With LDA, we obtain for the (010) facet of Y2Hf2O7 (yttrium hafnate) (C2/m) (thickness t = 4.7 Å) an electron affinity of 1.85 eV.

With PBE+D3(BJ), we obtain for an ultrathin sheet of Sb2STe2 (R3m) (N = 2 layers) a cleavage energy of 0.54 J/m².

When Pd (fcc, Fm-3m) is measured, the mean surface energy is 2.1 J/m². Calculations on the (110) surface of Pd (Fm-3m) (4.2 Å film) with MEAM (force field) yield a surface energy of 1.65 J/m².

With PW91, we obtain for HfSiC2(11-20) surface (P3m1) (thickness t = 6.7 Å) an electron affinity of 2.63 eV.